With PET-MAD-S 1.6 (machine-learned potential), we obtain for the neutral Se vacancy (V_Se) (site 1 of 2) in Ag2Ga2Se3Po (space group C2) (32-atom host supercell, chemical potentials taken from the elemental phases) a defect formation enthalpy ΔHf of 2.10 eV.
With r2SCAN+SOC, we obtain for the neutral Se vacancy (V_Se) in Cd6SSe2Te3 (space group C222) (24-atom host supercell, chemical potentials taken from the elemental phases) (remark: doubtful: it includes the strain energy of another functional's geometry) a defect formation enthalpy ΔHf of 2.91 eV.